DFT results

Compound	Symmetry	Theory	Result
Ti6Co7Ga16	I4/mmm	r²SCAN	mean net atomic charge of Ti from Bader analysis 1.26 e; mean net atomic charge of Co from Bader analysis -0.65 e; mean net atomic charge of Ga from Bader analysis -0.19 e
Sr2PtAl	R3m	r2SCAN+rVV10	mean net atomic charge of Sr from Bader analysis 0.94 e; mean net atomic charge of Pt from Bader analysis -3.04 e; mean net atomic charge of Al from Bader analysis 1.16 e